First-principles data

We ran r²SCAN + spin-orbit coupling on free holes in BaHf(BO₃)₂ [R3̄c, No. 167] and found that its Seebeck coefficient at 900 K (doping 1e+18 per cm³) is 786 μV/K, its Seebeck coefficient at 900 K (doping 1e+19 per cm³) is 588 μV/K, its Seebeck coefficient at 900 K (doping 1e+20 per cm³) is 390 μV/K and its Seebeck coefficient at 900 K (doping 1e+21 per cm³) is 196 μV/K.
We ran r²SCAN + spin-orbit coupling on free holes in TbRuAsO [P4/nmm, No. 129] (remark: The undoped crystal's own electrons and holes change the coefficient by 10 μV/K or more up to 10²¹ per cm³ at 300 K, up to 10²¹ at 600 K and up to 10²¹ at 900 K, and the second set's often at heavier doping and lower temperature too. Those values hang on the overlap, and on giving electrons and holes the same relaxation time. r2SCAN can close a real gap. In the DFT code and without spin-orbit coupling, HSE06 gives these bands no gap) and found that its Seebeck coefficient at 900 K (doping 1e+18 per cm³) is 10 μV/K, its Seebeck coefficient at 900 K (doping 1e+19 per cm³) is 10 μV/K, its Seebeck coefficient at 900 K (doping 1e+20 per cm³) is 10 μV/K and its Seebeck coefficient at 900 K (doping 1e+21 per cm³) is 7 μV/K.
When free holes in K₃VO₂(SO₄)₂ [P2₁, No. 4] is calculated with r²SCAN + spin-orbit coupling (remark: The holes are so heavy that they may hop rather than move in bands, which the calculation assumes), the Seebeck coefficient at 900 K (doping 1e+18 per cm³) is 881 μV/K, the Seebeck coefficient at 900 K (doping 1e+19 per cm³) is 683 μV/K, the Seebeck coefficient at 900 K (doping 1e+20 per cm³) is 485 μV/K and the Seebeck coefficient at 900 K (doping 1e+21 per cm³) is 289 μV/K.
When free holes in SrCuTaS₄ (strontium copper tantalum sulfide) [P2₁/m, No. 11] is calculated with r²SCAN + spin-orbit coupling, the Seebeck coefficient at 900 K (doping 1e+18 per cm³) is 798 μV/K, the Seebeck coefficient at 900 K (doping 1e+19 per cm³) is 600 μV/K, the Seebeck coefficient at 900 K (doping 1e+20 per cm³) is 402 μV/K and the Seebeck coefficient at 900 K (doping 1e+21 per cm³) is 210 μV/K.
When free holes in BT2 [C2/m, No. 12] is calculated with r²SCAN + spin-orbit coupling, the Seebeck coefficient at 900 K (doping 1e+18 per cm³) is 751 μV/K, the Seebeck coefficient at 900 K (doping 1e+19 per cm³) is 553 μV/K, the Seebeck coefficient at 900 K (doping 1e+20 per cm³) is 354 μV/K and the Seebeck coefficient at 900 K (doping 1e+21 per cm³) is 158 μV/K.
When holes in AlAsO3 [R-3] is calculated with HSE06 + spin-orbit coupling, the Seebeck coefficient at 900 K (doping 1e+18 per cm³) is 652 μV/K, the Seebeck coefficient at 900 K (doping 1e+19 per cm³) is 455 μV/K, the Seebeck coefficient at 900 K (doping 1e+20 per cm³) is 262 μV/K and the Seebeck coefficient at 900 K (doping 1e+21 per cm³) is 107 μV/K.
We ran r²SCAN + spin-orbit coupling on holes in La6CrO12 [R-3] (remark: The undoped crystal's own electrons and holes change the coefficient by 10 μV/K or more up to 10¹⁹ per cm³ at 900 K, and the second set's often at heavier doping and lower temperature too. Those values hang on the gap, and on giving electrons and holes the same relaxation time. r2SCAN usually makes a gap too narrow. HSE06 gives these bands a gap of 2.03 eV; The holes are so heavy that they may hop rather than move in bands, which the calculation assumes) and found that its Seebeck coefficient at 900 K (doping 1e+18 per cm³) is 548 μV/K, its Seebeck coefficient at 900 K (doping 1e+19 per cm³) is 628 μV/K, its Seebeck coefficient at 900 K (doping 1e+20 per cm³) is 473 μV/K and its Seebeck coefficient at 900 K (doping 1e+21 per cm³) is 275 μV/K.
When free holes in strontium tetrafluoroberyllate [P2₁/c, No. 14] is calculated with r²SCAN + spin-orbit coupling (remark: The holes are so heavy that they may hop rather than move in bands, which the calculation assumes), the Seebeck coefficient at 900 K (doping 1e+18 per cm³) is 894 μV/K, the Seebeck coefficient at 900 K (doping 1e+19 per cm³) is 696 μV/K, the Seebeck coefficient at 900 K (doping 1e+20 per cm³) is 498 μV/K and the Seebeck coefficient at 900 K (doping 1e+21 per cm³) is 299 μV/K.
We ran HSE06 + spin-orbit coupling on free holes in BiCdS₂Br [C2/m, No. 12] and found that its Seebeck coefficient at 900 K (doping 1e+18 per cm³) is 775 μV/K, its Seebeck coefficient at 900 K (doping 1e+19 per cm³) is 577 μV/K, its Seebeck coefficient at 900 K (doping 1e+20 per cm³) is 380 μV/K and its Seebeck coefficient at 900 K (doping 1e+21 per cm³) is 192 μV/K.
We ran r²SCAN + spin-orbit coupling on n-type carriers in BaScF₅ (barium scandium fluoride) [C2/c, No. 15] (remark: The electrons are so heavy that they may hop rather than move in bands, which the calculation assumes) and found that its Seebeck coefficient at 900 K (doping 1e+18 per cm³) is -852 μV/K, its Seebeck coefficient at 900 K (doping 1e+19 per cm³) is -654 μV/K, its Seebeck coefficient at 900 K (doping 1e+20 per cm³) is -455 μV/K and its Seebeck coefficient at 900 K (doping 1e+21 per cm³) is -254 μV/K.
When n-type carriers in Ca₃C₃Se [P6̄m2, No. 187] is calculated with r²SCAN + spin-orbit coupling, the Seebeck coefficient at 900 K (doping 1e+18 per cm³) is -773 μV/K, the Seebeck coefficient at 900 K (doping 1e+19 per cm³) is -579 μV/K, the Seebeck coefficient at 900 K (doping 1e+20 per cm³) is -380 μV/K and the Seebeck coefficient at 900 K (doping 1e+21 per cm³) is -181 μV/K.
When holes in Sn4GeSe5 [I4] is calculated with r²SCAN + spin-orbit coupling (remark: The undoped crystal's own electrons and holes change the coefficient by 10 μV/K or more up to 10¹⁹ per cm³ at 600 K and up to 10²⁰ at 900 K, and the second set's often at heavier doping and lower temperature too. Those values hang on the gap, and on giving electrons and holes the same relaxation time. r2SCAN usually makes a gap too narrow. HSE06 gives these bands a gap of 0.34 eV), the Seebeck coefficient at 900 K (doping 1e+18 per cm³) is 9 μV/K, the Seebeck coefficient at 900 K (doping 1e+19 per cm³) is 83 μV/K, the Seebeck coefficient at 900 K (doping 1e+20 per cm³) is 233 μV/K and the Seebeck coefficient at 900 K (doping 1e+21 per cm³) is 105 μV/K.
When holes in C2H10Li2N2O8S2 [C2/c] is calculated with r²SCAN + spin-orbit coupling (remark: The holes are so heavy that they may hop rather than move in bands, which the calculation assumes), the Seebeck coefficient at 900 K (doping 1e+18 per cm³) is 917 μV/K, the Seebeck coefficient at 900 K (doping 1e+19 per cm³) is 719 μV/K, the Seebeck coefficient at 900 K (doping 1e+20 per cm³) is 520 μV/K and the Seebeck coefficient at 900 K (doping 1e+21 per cm³) is 321 μV/K.
When electrons in LiGe [I41/a] is calculated with HSE06 + spin-orbit coupling, the Seebeck coefficient at 900 K (doping 1e+18 per cm³) is -1 μV/K, the Seebeck coefficient at 900 K (doping 1e+19 per cm³) is -3 μV/K, the Seebeck coefficient at 900 K (doping 1e+20 per cm³) is -26 μV/K and the Seebeck coefficient at 900 K (doping 1e+21 per cm³) is -88 μV/K.
When n-type carriers in La₂Si₄CN₆ [Pnma, No. 62] is calculated with HSE06 + spin-orbit coupling, the Seebeck coefficient at 900 K (doping 1e+18 per cm³) is -680 μV/K, the Seebeck coefficient at 900 K (doping 1e+19 per cm³) is -482 μV/K, the Seebeck coefficient at 900 K (doping 1e+20 per cm³) is -286 μV/K and the Seebeck coefficient at 900 K (doping 1e+21 per cm³) is -104 μV/K.
When n-type carriers in BiMgO₂F [P4mm, No. 99] is calculated with r²SCAN + spin-orbit coupling, the Seebeck coefficient at 900 K (doping 1e+18 per cm³) is -540 μV/K, the Seebeck coefficient at 900 K (doping 1e+19 per cm³) is -342 μV/K and the Seebeck coefficient at 900 K (doping 1e+20 per cm³) is -156 μV/K.